Compound, Space group, System, Functional, Remark, Result, expt.
cubic Cd3In, Pm-3m, +1.6% biaxial strain in the (001) plane, WC, -, volume 22.5 Å³ per atom, -
rhombohedral Sr2RuRhO6, R-3, -, CHGNet 0.3.0 (machine-learned potential), -, bulk modulus 146 GPa, -
trigonal Ba3SrNb2O9, P-3m1, +1.2% uniaxial strain along [11-20], DFT-r2SCAN, -, mean transverse strain -0.406 %, -
monoclinic MgRh6Pt, C2/m, on the lattice of MgRh6Ni, DFT-r2SCAN, "doubtful: the average over energy may be far from the value at the Fermi level itself, and can even change the other way", density of states within about 0.2 eV of the Fermi level 1.040 states/eV per atom, -
monoclinic Cu4Cd2SnSiS2Se6, Cm, "+3% uniaxial strain along [001], other dimensions held", DFT-HSE06, -, "calculated smallest direct gap 1.120 eV; energy relative to the unstrained cell 6.152 meV/atom; uniaxial stress, positive in tension 2.949 GPa", -
tetragonal RuFeIr6, P4/mmm, -, DFT-r2SCAN, -, density of states within about 0.4 eV of the Fermi level 0.855 states/eV per atom; largest spin moment on one atom 3.202 μB, -
hexagonal Y3CoAlS7, P63, -, PBEsol+DMFT, -, largest lasting moment of a d shell in the paramagnet 0.852 μB; largest instantaneous moment of a d shell 1.493 μB; mass enhancement of the quasiparticles 2.096, -
orthorhombic CrFeIr2, Pmmm, +1% biaxial strain in the (001) plane, DFT-PBEsol, doubtful, density of states within about 0.2 eV of the Fermi level 1.014 states/eV per atom; mean Fermi velocity 3.337 10⁵ m/s; spin polarisation near the Fermi level -2.47 %; largest spin moment on one atom 2.362 μB; magnetocrystalline anisotropy (positive for an easy axis) -0.312 meV/atom; magnetocrystalline anisotropy per volume (positive for an easy axis) -3.875 MJ/m³, -
monoclinic Pb2MgZn3S6, Pm, -, DFT-r2SCAN, -, mean distance from the Pb site to its 4 nearest neighbours 2.894 Å, -
TaNbN2, Imm2, "-3% biaxial strain in the (001) plane, other dimensions held", DFT-PBEsol, doubtful, mean electronic relative permittivity 21.51; long-wavelength refractive index (mean over directions) 4.638, -
monoclinic Na2ScPSe2S2, P2/m, -, DFT (LDA), -, calculated smallest direct gap 1.325 eV, -
tetragonal URh2Si2, I4/mmm, +3.6% biaxial strain in the (110) plane, optB86b-vdW, -, density of states within about 0.4 eV of the Fermi level 1.475 states/eV per atom; largest spin moment on one atom 1.933 μB, "unstrained URh2Si2 (ThCr2Si2 type, I4/mmm): ordered moment = 2 μB (for U)"
orthorhombic ScCN2F, Cmcm, -, M05-2X, -, calculated band gap 6.05 eV, -
orthorhombic Pt6Co5Si, Cmmm, -, PET-OMat-S (machine-learned potential), -, volume 13.5 Å³ per atom, -
thiourea (CH4N2S), Pnma, "+2.4% uniaxial strain along [001], other dimensions held", PET-MAD-S 1.6+D3(BJ) (machine-learned potential), -, "energy relative to the unstrained cell 0.350 meV/atom; uniaxial stress, positive in tension 0.375 GPa", -
trigonal Ca2Zn2S3Se, P3m1, -, HSE03, -, calculated band gap 2.36 eV, -
cubic Pd7Au, Fm-3m, -, rSCAN, -, density of states within about 0.2 eV of the Fermi level 1.767 states/eV per atom, -
orthorhombic Ba3ZnAlSn2, Imm2, -, PET-MAD-S 1.6 (machine-learned potential), -, energy of formation -0.64 eV per atom, -
rhombohedral CaCoPt2Ga4, R-3m, -, PBEsol+DMFT, -, calculated band gap 0.00 eV, -
cubic NbPt, Pm-3m, -, PET-OMAD-S (machine-learned potential), -, volume 16.5 Å³ per atom, -
trigonal NbW2MoSe8, P3m1, -, r²SCAN+rVV10, -, energy of formation -0.73 eV per atom, -
tetragonal SrLi2O2, I41/amd, -, DFT-PBEsol, -, calculated band gap 3.16 eV, -
hexagonal Hf4Si2AsS, P-6m2, -, revTPSS, -, volume 18.6 Å³ per atom, -
monoclinic Hf2Fe7, C2/m, -, DFT-PBEsol, -, spin polarisation near the Fermi level -21.07 %; largest spin moment on one atom 2.176 μB, -